NbTiS3Te (space group P3m1, No. 156) by HSE06+D3(BJ) (remark: without LO-TO splitting) -> highest Γ-point phonon frequency 428 1/cm
ZrTiBSe (space group P-6m2, No. 187) by DFT-LDA (remark: doubtful: it includes the strain energy of another functional's geometry) -> ΔE_f -1.06 eV atom⁻¹
Hg3In3As2PSe3 (space group Cm, No. 8), under biaxial strain of +4.5% in the (010) plane by optPBE-vdW -> elastic strain energy 29.50 meV/atom, average in-plane normal stress (+ tensile, − compressive) 3.388 GPa
SrAgO2 (space group C2/m, No. 12), under uniaxial strain of +2.4% in the [001] direction, other dimensions fixed by r2SCAN meta-GGA (remark: without LO-TO splitting) -> highest Γ-point phonon frequency 504 1/cm
CrB-type tantalum monoboride, under biaxial strain of +0.8% in the (001) plane by WC -> electronic density of states near the Fermi level (within about 0.2 eV) 0.222 states/eV per atom, average v_F 6.395 10⁵ m/s
HfTiS4 (space group P-3m1, No. 164), under biaxial strain of +2.4% in the (0001) plane by rev-vdW-DF2 -> theoretical direct gap E_g,dir 0.306 eV
In3AlAs2Sb2 (space group P3m1, No. 156), +2% axial strain in the [0001] direction by GAM -> elastic strain energy 3.024 meV/atom, uniaxial stress (tension positive) 1.497 GPa
Hf4RhIn (space group P4/mmm, No. 123) by HSE06 hybrid DFT -> electronic density of states near the Fermi level (within about 0.2 eV) 0.494 states/eV per atom
1T-silicon ditelluride, under biaxial strain of +2.4% in the (0001) plane by r2SCAN+rVV10 -> theoretical electronic band gap 0.00 eV
Sr4HfPbO8 (space group P2/m, No. 10), applied [001]–[010] shear of +2.25% by HISS+SOC -> theoretical direct gap E_g,dir 4.343 eV, elastic strain energy 1.661 meV/atom, shearing stress (τ) 1.578 GPa
Mg6TeS5 (space group Cm, No. 8) by r2SCAN+D3(BJ) -> lowest optical-branch frequency at the BZ center (negative for an imaginary mode) 89.68 1/cm
Hf2ZrAl6 (space group P6/mmm, No. 191) by HISS -> electronic density of states near the Fermi level (within about 0.2 eV) 0.358 states/eV per atom
K2LiScI3Br3 (space group Cm, No. 8) by r2SCAN+D3(BJ)-ATM (remark: doubtful) -> reciprocal of the direction-averaged inverse hole effective mass 1.324 m0
cadmium hafnate (space group R-3, No. 148) by r2SCAN meta-GGA -> calculated density 8.567 g cm⁻³, avg. NN distance r_NN 2.081 Å, a 5.517 Å, unit-cell parameter c 14.95 Å, average distance from the Cd site to its 6 nearest neighbors 2.346 Å
SrMgGa2Al (space group I-4m2, No. 119) by HSE12 -> theoretical electronic band gap 0.00 eV
Ba2Zn3Si (space group P-6m2, No. 187) by PET-OMAD-S (machine-learned potential) -> lowest optical-branch frequency at the BZ center (negative for an imaginary mode) 61.05 1/cm